Simulation summary

With r2SCAN+rVV10, we obtain for the cesium cerium selenide CsCeSe2 (P6_3/mmc, #194) a density of states effective mass for electrons of 11 m_0, a N_c at 300 K of 9e+20 cm⁻³, an energy offset of the next same-spin conduction band of 0.00 eV, a hole density-of-states effective mass of 26 m_0, an effective valence band density of states (300 K) of 3.3e+21 cm⁻³ and a ΔE to next VB (same spin) of 0.00 eV.
Calculations on PbRbPS4 (P2_12_12_1, #19) with r2SCAN+rVV10 yield a density of states effective mass for electrons of 2.1 m_0, a N_c at 300 K of 7.9e+19 cm⁻³, an energy offset of the second conduction band from the first of 0.00 eV, a m_h* of 3.6 m_0, a hole density-of-states effective mass of 8.0 m_0 and an effective valence band density of states (300 K) of 5.7e+20 cm⁻³.
Calculations on the rubidium molybdenum fluoride Rb2MoF6 (P-3m1, #164) with r2SCAN+U yield a density of states effective mass for electrons of 6.8 m_0, a N_c at 300 K of 4.4e+20 cm⁻³, an energy offset of the next same-spin conduction band of 3.44 eV, a spin splitting between the conduction band edges of 1.04 eV, a m_h* of 15 m_0 and a hole density-of-states effective mass of 12 m_0.
With r2SCAN+rVV10, we obtain for AuTeCl7 (P-1, #2) a density of states effective mass for electrons of 4.0 m_0, a N_c at 300 K of 2e+20 cm⁻³, an energy offset of the second conduction band from the first of 0.07 eV, a m_h* of 2.8 m_0, a hole density-of-states effective mass of 4.2 m_0 and an effective valence band density of states (300 K) of 2.2e+20 cm⁻³.
Calculations on Ti4VP6O24 (R-3, #148) with r2SCAN+U yield a density of states effective mass for electrons of 8.6 m_0, a N_c at 300 K of 6.4e+20 cm⁻³, an energy offset of the next same-spin conduction band of 0.01 eV, a spin splitting between the conduction band edges of 0.04 eV, a hole density-of-states effective mass of 20 m_0 and an effective valence band density of states (300 K) of 2.3e+21 cm⁻³.
With r2SCAN+rVV10, we obtain for OsSe2Cl12 (Fdd2, #43) a density of states effective mass for electrons of 10 m_0, a N_c at 300 K of 8.4e+20 cm⁻³, an energy offset of the next same-spin conduction band of 0.09 eV, a m_h* of 7.6 m_0, a hole density-of-states effective mass of 6.6 m_0 and an effective valence band density of states (300 K) of 4.3e+20 cm⁻³.
Calculations on Nb2NiTe2O10 (P-1, #2) with r2SCAN+U yield a density of states effective mass for electrons of 1.5 m_0, a N_c at 300 K of 4.8e+19 cm⁻³, an energy offset of the next same-spin conduction band of 0.01 eV, a m_h* of 7.3 m_0, a hole density-of-states effective mass of 6.2 m_0 and an effective valence band density of states (300 K) of 3.9e+20 cm⁻³.
Calculations on cesium hexachloroiridate(IV) (Cs2IrCl6) (Fm-3m, #225) with r2SCAN+rVV10 yield a density of states effective mass for electrons of 3.4 m_0, a N_c at 300 K of 1.6e+20 cm⁻³, an energy offset of the next same-spin conduction band of 2.38 eV, a spin splitting between the conduction band edges of 1.99 eV, a m_h* of 3.6 m_0 and a hole density-of-states effective mass of 4.2 m_0.
With r2SCAN+rVV10, we obtain for the rubidium sodium beryllium bromide RbNaBeBr4 (P2_1/m, #11) a density of states effective mass for electrons of 0.34 m_0, a N_c at 300 K of 5.1e+18 cm⁻³, an energy offset of the second conduction band from the first of 1.31 eV, a m_h* of 2.5 m_0, a hole density-of-states effective mass of 3.5 m_0 and an effective valence band density of states (300 K) of 1.7e+20 cm⁻³.
With r2SCAN+rVV10, we obtain for the cesium dysprosium thulium selenide Cs2DyTmSe4 (P2/m, #10) a density of states effective mass for electrons of 1.1 m_0, a N_c at 300 K of 2.9e+19 cm⁻³, an energy offset of the second conduction band from the first of 0.00 eV, a m_h* of 0.71 m_0, a hole density-of-states effective mass of 1.5 m_0 and an effective valence band density of states (300 K) of 4.5e+19 cm⁻³.
With r²SCAN, we obtain for MoNa2O2F4 (P2_1/c, #14) a density of states effective mass for electrons of 27 m_0, a N_c at 300 K of 3.6e+21 cm⁻³, an energy offset of the second conduction band from the first of 0.00 eV, a m_h* of 12 m_0, a hole density-of-states effective mass of 7.9 m_0 and an effective valence band density of states (300 K) of 5.5e+20 cm⁻³.
Calculations on ZrRhAs (F-43m) with r²SCAN yield a density of states effective mass for electrons of 3.4 m_0, a N_c at 300 K of 1.6e+20 cm⁻³, an energy offset of the second conduction band from the first of 0.15 eV, a m_h* of 0.49 m_0, a hole density-of-states effective mass of 1.6 m_0 and an effective valence band density of states (300 K) of 4.9e+19 cm⁻³.